{"compound": "uncovered (111) face of In2O3 in its bixbyite form", "system": "surface In atom (bonded to 5 O, and to Cl of the adsorbate; 0.9 Å below the adsorbate-free surface's top heavy atom; one of 2 alike) beside reacted Cl2 (split into Cl (on O) and Cl (on In)), adsorbed at an areal density of 0.56/nm²", "method": "r2SCAN+rVV10", "remark": "other products may be lower", "minimum bond distance r_min(In–O) [angstrom]": 2.11, "largest bond length d(In–O) [angstrom]": 2.32, "bond length between surface In and adsorbate Cl [angstrom]": 2.63}